According to LDA on PBEsol geometries, a-Al₃Sc (from a melt-quench simulation) (remark: a learned potential made the glass) has a density of states at the Fermi level of 0.55 states/(eV atom) and an energy above the Pm-3m crystal of 0.257 eV/atom.
According to PBEsol, randomly placed interstitial N atoms in NiSi (Pnma) (3.1 per 100 lattice sites) (remark: a cell changed shape, which a film might not allow) has a density of states at the Fermi level of 0.29 states/(eV atom).
According to PBEsol, antisite disorder in AlIr (Pm-3m, #221) (chemical long-range order 0.00 on a scale from 0 for random to 1 for ordered) (remark: the lattice partly rebuilt itself on relaxing; a cell changed shape, which a film might not allow) has a density of states at the Fermi level of 0.46 states/(eV atom) and an energy above the perfect crystal of 0.432 eV/atom.
According to r²SCAN, a free-standing 0.94 nm diameter [2-1-10] nanowire of Ru (P63/mmc) (14 atoms per repeat) (remark: magnetic here, unlike the bulk, perhaps spuriously; functionals differ widely on its moments; its moments gain little, and may vanish with more k-points) has a density of states at the Fermi level of 1.06 states/(eV atom).
According to r²SCAN, a free-standing 0.98 nm diameter [110] nanowire of TiN (Fm-3m, #225) (Ti₁₂N₁₂ per period, 24 atoms in total) (remark: a lower magnetic state may have been missed; magnetic here, unlike the bulk, perhaps spuriously) has a density of states at the Fermi level of 0.292 states/(eV atom).
According to PBEsol on rescaled r2SCAN geometries, a free-standing 1.47 nm thick (110) film of AlRh (Pm-3m, #221) (7-atomic-layer-thick film) has a density of states at the Fermi level of 0.273 states/(eV atom).
According to RPBE on rescaled r2SCAN geometries, a free-standing 0.23 nm thick (100) film of ZrN (Fm-3m, #225) (1-atomic-layer slab) (remark: a slightly lower magnetic state may exist) has a density of states at the Fermi level of 0.920 states/(eV atom).
At the r²SCAN level, a free-standing 1.9 nm thick (10-10) film of Os (P6₃/mmc, #194) (slab of 16 atomic layers cleaved to leave Os 0.79 Å above the underlying plane on each face) (remark: magnetic here, unlike the bulk, perhaps spuriously; functionals differ widely on its moments) shows a density of states at the Fermi level of 0.746 states/(eV atom).
At the PBEsol on rescaled r2SCAN geometries level, a free-standing 1.13 nm thick (110) film of Al (Fm-3m, #225) (8-atomic-layer-thick film) shows a density of states at the Fermi level of 0.448 states/(eV atom).
According to RPBE on rescaled r2SCAN geometries, a free-standing 1.11 nm thick (111) film of Ir (Fm-3m) (5 atomic layers, with 7.8 H atoms/nm² adsorbed in an ordered layer on the top face) has a density of states at the Fermi level (per atom of the conductor) of 1.09 states/(eV atom).
At the r²SCAN level, a free-standing 0.68 nm thick (110) film of WSi2 (I4/mmm) (3 atomic layers, with 5.6 N atoms/nm² adsorbed in an ordered layer on the top face) shows a density of states at the Fermi level (per atom of the conductor) of 0.640 states/(eV atom).
At the RPBE on rescaled r2SCAN geometries level, a free-standing 1.29 nm thick (100) film of AlNi (Pm-3m, #221) (9 atomic layers, Al-terminated on both sides, ordered N adlayer of 6.1 atoms/nm² on the top surface) shows a density of states at the Fermi level (per atom of the conductor) of 0.522 states/(eV atom).